Computed values

Calculations on Co(iPr-amd)2 adsorbed on Co/Si-terminated CoSi(100) precovered with 14.1 Si per nm² (1.56 nm² cell, iPr-amd: N,N'-diisopropylacetamidinate) with rev-vdW-DF2 yield a minimum adsorbate–surface Co–Si distance of 2.22 Å, a max. C-C bond length (adsorbate) of 1.54 Å, a longest intra-adsorbate Co-N bond length of 1.98 Å and a longest intra-adsorbate C-N bond length of 1.46 Å.